DFT results

According to HSEsol, L12 PtCo3 has a D(E) averaged from about 0.2 eV below to about 0.2 eV above E_F of 0.319 states/eV per atom, a spin polarization near the Fermi level of -60.51 % and a maximum spin magnetic moment on a single atom of 2.165 μ_B.
According to r2SCAN-L, Pt2Ge (platinum germanide) [P-62m, No. 189] (lattice parameters set to Ni2Ge values) has a D(E) averaged from about 0.2 eV below to about 0.2 eV above E_F of 0.170 states/eV per atom.
According to Stillinger-Weber (force field), Cd2HgSe3 [Cc] (+1.5% biaxial strain in the (001) plane, other dimensions held) has a ΔE vs. the undeformed cell of 4.830 meV/atom and an avg. in-plane stress (+ = tension) of 1.811 GPa.
At the LDA level, ordered Ba0.5Ca0.5As [P-6m2, No. 187] (ε = +2% along [1-100], all other strain components zero) (remark: without LO-TO splitting) shows a highest phonon wavenumber at q = 0 (without LO–TO splitting) of 226 cm-1.
At the r²SCAN level, PtTe5 (platinum telluride) [Cmmm, No. 65] (at 4.5 GPa) shows a D(E) averaged from about 0.2 eV below to about 0.2 eV above E_F of 0.337 states/eV per atom.
At the SOGGA level, TiW2Ru [Immm] shows a D(E) averaged from about 0.2 eV below to about 0.2 eV above E_F of 0.595 states/eV per atom and a mean magnitude of the group velocity on the Fermi surface of 5.324 10⁵ m/s.
According to MACE-MPA-0 (machine-learned potential), MgZn5S4Se2 [P3m1] (remark: without LO-TO splitting) has a highest phonon wavenumber at q = 0 (without LO–TO splitting) of 351 cm-1.
According to LDA, Be2Cd2S3Se [Amm2, No. 38] has an electron effective mass of 0.20 m_0.